First-principles data

compound; symmetry; theory; result
monoclinic C12H10Co2O11S2; C2/c; r²SCAN+rVV10; theoretical minimum direct band gap 1.55 eV
tetragonal Fr3MnCl5; I4/mcm; hybrid DFT (HSE06); "theoretical minimum direct band gap 5.27 eV; theoretical band-gap energy (incl. SOC) 5.20 eV"
trigonal KInPaCl6; P-31c; hybrid DFT (HSE06); theoretical minimum direct band gap 3.37 eV
rhombohedral Cs2LiInBr6; R-3m; hybrid DFT (HSE06); "theoretical minimum direct band gap 3.42 eV; theoretical band-gap energy (incl. SOC) 3.36 eV"